1. an extra Ti atom in amorphous Ir45Ta55, relaxed from the largest voids, mean over sites: r2SCAN meta-GGA (remark: not checked against measurements; a learned potential made the glass) incorporation energy with respect to bulk Ti -0.15 eV, saddle-point solution energy of the lowest-barrier hop vs. bulk Ti 1.40 eV
2. an extra Ni atom in phosphosilicate glass with one P to eight Si, charge +2, Fermi level at mid-gap, mean over cells' lowest sites: PBEsol on r²SCAN geometries (remark: not checked against measurements; the glass is a bond-switching model) incorporation energy with respect to bulk Ni 4.40 eV, insertion energy relative to an isolated Ni atom -1.06 eV
3. VN (P-6m2), interstitial Sn: PBEsol on r²SCAN geometries (remark: not checked against measurements; it pushes an atom of V off its site) heat of solution of Sn from bulk tin 15.81 eV
4. zirconium boride ZrB2 (P6/mmm), La substituting for Zr: PBEsol on r²SCAN geometries (remark: not checked against measurements; may not be converged with the cell's size) solution energy of La relative to bulk La and bulk Zr 4.26 eV
5. amorphous As2Se3, one CO2 molecule, at one cell's lowest site, centred 3.07 Å from the nearest atom of the undisturbed glass, closest contact O to Se 3.29 Å: r²SCAN on r²SCAN+rVV10 geometries (remark: not checked against measurements; a learned potential made the glass) gas insertion energy E_ins (w.r.t. the free gas, negative for binding) -0.10 eV
6. titanium tantalum nitride TiTaN2 (I41/amd), F bound to the Ti vacancy, F next to 6 N and 2 Ta and 1 Ti, including the vacancy's formation, F taken from HF with release of H2, removed Ti referred to the pure element: r2SCAN meta-GGA (remark: not checked against measurements; the real crystal is probably full of vacancies, unlike this ideal one) heat of solution without zero-point correction 3.38 eV, solution energy E_sol including zero-point energy 3.34 eV
7. tantalum silicide TaSi2 (P6222), C bound to the Ta vacancy, C next to 4 Si, including the vacancy's formation, C taken from diamond, removed Ta referred to the pure element: r²SCAN+rVV10 on rescaled r²SCAN geometries (remark: not checked against measurements) heat of solution without zero-point correction 5.88 eV
8. ScAl intermetallic (Pm-3m), Na substituting for Sc, rich limits set by the pure elements or spontaneous vacancies, ignoring other compounds: PBEsol on r²SCAN geometries (remark: not checked against measurements) defect formation energy of dissolved Na, Sc-rich chemical potentials, bulk Na reference 1.58 eV, defect formation energy of dissolved Na, Al-rich chemical potentials, bulk Na reference 0.64 eV